DFT results

| Crystal | System | Method | Remark | IP [eV] |
|---|---|---|---|---|
| Hf2TeSeS2 | sheet | rSCAN | - | 5.88 |
| Al2SeS | sheet, +1% biaxial strain in its plane | DFT-LDA | - | 6.05 |
| GeYSbTe4 | two-dimensional crystal | DFT-LDA | doubtful | 5.32 |
| LiBr | two-dimensional crystal, biaxial strain ε∥ = +1.6% | HSE06@PBE | - | 8.08 |
| In2TeSe | two-dimensional crystal | DFT (PBEsol) | doubtful | 5.33 |
| InTe | sheet, on the lattice of InSe | HSE06@PBE | - | 5.39 |
| CdPSe3 | sheet, +2% biaxial strain in its plane | HSE06@PBE | - | 6.22 |
| GeBi2Te4 | two-dimensional crystal | DFT (PBE) | - | 5.21 |
| WMoS4 | sheet, +1.5% uniaxial strain in its plane, at right angles to a shortest lattice vector | DFT (PBE) | - | 5.83 |
| MgPbO2 | two-dimensional crystal, biaxial strain ε∥ = +1.5% | rSCAN | doubtful | 4.79 |
| Pt3TeSSe4 | sheet, -0.8% uniaxial strain along a shortest lattice vector | DFT (PBEsol) | doubtful | 5.59 |
| HfSSe | two-dimensional crystal | rev-vdW-DF2 | - | 6.00 |
| NbSeI2 | sheet | DFT-LDA | - | 5.38 |
| BiScSeTe2 | two-dimensional crystal, uniaxial ε = +1.2% along the shortest lattice translation | AM05 | - | 5.40 |
| HfZrS4 | two-dimensional crystal, uniaxial ε = +0.8% along the shortest lattice translation | DFT-LDA | - | 6.51 |
| NbReS4 | sheet, +2.4% biaxial strain in its plane | DFT (PBEsol) | - | 5.65 |
| Pb2SSe | two-dimensional crystal | DFT (PBE) | doubtful | 4.42 |
| ZrSSe | two-dimensional crystal | DFT (PBEsol) | doubtful | 6.46 |
| GeSSe | two-dimensional crystal, uniaxially strained in-plane by +1.2%, normal to a shortest lattice vector | r2SCAN meta-GGA | doubtful | 5.97 |
| GeO | sheet | DFT (PBEsol) | - | 5.60 |
| SnZnSe2 | two-dimensional crystal | DFT (PBE) | doubtful | 5.47 |
| TiSnTeSSe2 | two-dimensional crystal, biaxial strain ε∥ = +1% | rSCAN | - | 5.91 |
| Sn3GeS8 | two-dimensional crystal, uniaxial ε = +2% along the shortest lattice translation | HSE06 hybrid DFT | doubtful: the step to a band edge, which was taken from another method's bands, may not hold here | 7.29 |
| WSSe | two-dimensional crystal | MS2 | doubtful | 5.91 |